Computed values

r²SCAN run on BaGe₄LaPt₄ [Pm] finished: product of resistivity and electron mean free path along the least favourable axis = 52.3 ×10⁻¹⁶ Ω m²